Simulation summary

## [Cu(C2H3O2)(OH)(H2O)3] dissolved in water, square pyramidal, doublet, ligand bound by 1 carboxyl O; ligand, in any protonation state: acetate
ωB97M-V/SMD//B3LYP-D4 with no outer waters results
Wiberg index of the copper–carboxyl oxygen bond: 0.21
WBO(Cu–OH): 0.33
lowest Cu–H2O bond order (Wiberg): 0.06
greatest Cu–Ow Wiberg index among the water ligands: 0.17

## aqueous [Cu(C2O4)2(H2O)]²⁻, square pyramidal, doublet, ligand bound by 4 carboxyl O; ligand, in any protonation state: oxalate
ωB97M-V/SMD//B3LYP-D4 with no outer waters results
Wiberg index of the copper–carboxyl oxygen bond: 0.21
Wiberg bond index for Cu–O(aqua): 0.05

## aqueous [Cu(C2H3O2)(H2O)], linear, singlet, ligand bound by 1 carboxyl O; ligand, in any protonation state: acetate
ωB97M-V/SMD//B3LYP-D4 with no outer waters results
Wiberg index of the copper–carboxyl oxygen bond: 0.26
Wiberg bond index for Cu–O(aqua): 0.19

## [Cu(C3H3O4)(H2O)2] dissolved in water, distorted T-shaped, singlet, ligand bound by 1 carboxyl O, protonated at carboxyl O; ligand, in any protonation state: malonate
ωB97M-V/SMD//B3LYP-D4 with no outer waters results
Wiberg index of the copper–carboxyl oxygen bond: 0.22
lowest Cu–H2O bond order (Wiberg): 0.06
greatest Cu–Ow Wiberg index among the water ligands: 0.17